When RaZrF₆ (R3̄) is calculated with r²SCAN+rVV10, the formation energy is -4.16 eV/atom.

We ran r2SCAN on silver niobate (AgNbO₃) (P6̄2m) and found that its formation energy is -2.07 eV/atom.

When Be₃ScO₃(BO₃) (R3) is calculated with r2SCAN, the formation energy is -2.94 eV/atom.

When Li₄AuCl₅ (P3̄1m) is calculated with r²SCANh, the formation energy is -1.73 eV/atom.

We ran r²SCAN+rVV10 on LiMn₂VO₆ (R3) and found that its formation energy is -2.32 eV/atom.

When TiFeCo₂Al₂ (P3m1) is calculated with PBE, the formation energy is -0.56 eV/atom.

When Ba₃Ni₄Sb₆ (C2/m) is calculated with r²SCAN+rVV10, the formation energy is -0.66 eV/atom.

We ran vdW-DF-cx on thallium bromide (TlBr) (P6̄m2) and found that its formation energy is -0.78 eV/atom. Measurements on TlBr (Pm-3m) find a formation enthalpy of -41.5 kcal/mol (298 K).

We ran r2SCAN on URuB (Pnma) and found that its formation energy is -0.29 eV/atom.

When Na₃NiO₄ (Pmn2₁) is calculated with r²SCAN+U, the formation energy is -1.05 eV/atom.

We ran r²SCAN+rVV10 on brizziite (sodium antimonate) and found that its formation energy is -1.84 eV/atom.

When CsGa₂₇Ge₂₅Te₂₆ (P1) (treated as non-magnetic) is calculated with r²SCAN+rVV10, the formation energy is -0.28 eV/atom.